Simulation summary

Formula & Symmetry & Case & Functional & Remark & Result \\
\hline
Zr$_4$RhIn intermetallic & P4/mmm, No. 123 & - & MACE-MPA-0 (machine-learned potential) & - & shear modulus (Hill average) 42.95 GPa; Young's modulus (Hill average) 115.6 GPa; elastic constant C11 203.2 GPa; elastic constant C12 85.52 GPa; elastic constant C13 110.3 GPa; elastic constant C33 129.6 GPa \\
In$_3$Ni$_2$ intermetallic & Immm, No. 71 & - & HSE06 & - & density of states within about 0.2 eV of the Fermi level 0.261 states/eV per atom \\
ordered Ba$_2$SiSe$_{1.5}$S$_{2.5}$ & P1, No. 1 & - & r2SCAN & - & mean electronic relative permittivity 4.697; long-wavelength refractive index (mean over directions) 2.167 \\
PbGe$_3$Si$_6$ & Imm2, No. 44 & - & HSE06 & - & volume 22.5 Å³ per atom \\
hafnium manganese cobalt germanide HfMnCoGe & F$\bar{4}$3m, No. 216 & - & RPA@r2SCAN & - & formation energy -0.29 eV per atom \\
SnSi$_2$CGe$_2$ & Imm2, No. 44 & - & rev-vdW-DF2 & doubtful: it includes the strain energy of another functional's geometry & formation energy 0.37 eV per atom \\
In2GaAs2Sb & Cm & - & PET-OMAD-S (machine-learned potential) & - & shear modulus (Hill average) 25.08 GPa; Young's modulus (Hill average) 64.67 GPa; Poisson's ratio (Hill average) 0.289; Vickers hardness (empirical estimate) 3.786 GPa; longitudinal speed of sound in a polycrystal 3.888 km/s; transverse speed of sound in a polycrystal 2.116 km/s \\
niobium titanium silicide NbTiSi & I4/mmm, No. 139 & - & mBEEF & - & volume 15.5 Å³ per atom \\
barium palladium telluride BaPdTe & F$\bar{4}$3m, No. 216 & - & LAK & - & formation energy -1.13 eV per atom \\
lead manganese fluoride PbMnF$_6$ & R$\bar{3}$m, No. 166 & - & HSE06 & - & volume 13.1 Å³ per atom \\
A15 Ti$_3$Ir & - & - & optB88-vdW & - & density of states within about 0.4 eV of the Fermi level 1.364 states/eV per atom \\
zincblende gallium(III) nitride & - & +3.6% shear deformation between [110] and [001] & BEEF-vdW & - & energy relative to the unstrained cell 7.070 meV/atom; shear stress 5.279 GPa \\
calcium niobium vanadium oxide Ca$_3$NbVO$_8$ & Cm, No. 8 & - & N12 & - & volume 13.7 Å³ per atom \\
ordered Hf$_{0.2}$Zr$_{0.8}$S$_{0.6}$Se$_{1.4}$ & P3m1, No. 156 & - & rVV10 & - & lowest optical phonon at the zone centre (negative if imaginary) 13.55 cm⁻¹ \\
NaSr$_2$InI$_2$Br$_4$ & P1, No. 1 & at 1 gigapascals & r2SCAN & without LO-TO splitting & highest zone-center phonon frequency 161 cm⁻¹ \\
ordered Hf$_{0.5}$Zr$_{0.5}$TaGe & I4mm, No. 107 & - & LDA & - & density of states within about 0.2 eV of the Fermi level 0.479 states/eV per atom \\
1T-tin(IV) sulfide & - & +2.25% shear deformation between [0001] and [11$\bar{2}$0] & r2SCAN+D3(BJ) & - & energy relative to the unstrained cell 0.339 meV/atom; shear stress 0.210 GPa \\
double perovskite Sr2AlTaO6 & Fm-3m & - & PET-OMat-S (machine-learned potential) & - & volume 12.1 Å³ per atom \\
AgCuMnSiTe$_4$ & I$\bar{4}$, No. 82 & - & r2SCAN & - & largest spin moment on one atom 4.516 μB \\
Ga$_3$AsN$_2$ & Cmc2$_1$, No. 36 & - & TASK & - & computed band gap 2.36 eV \\
orthorhombic cesium lead tribromide & - & - & HISS & - & computed band gap 4.00 eV \\
ordered In$_{0.2}$Al$_{0.8}$Sb$_{0.2}$As$_{0.8}$ & Imm2, No. 44 & ε$_{biax}$ = +1% in the (001) plane & PBEsol & - & volume 25.3 Å³ per atom \\
cubic BaFeO3 & Pm-3m & at 1.5 GPa & WC & - & density of states within about 0.2 eV of the Fermi level 0.218 states/eV per atom; spin polarisation near the Fermi level -17.78 %; largest spin moment on one atom 2.895 μB \\
yttrium palladium arsenide YPdAs & P$\bar{6}$m2, No. 187 & - & r2SCAN & - & formation energy -1.29 eV per atom \\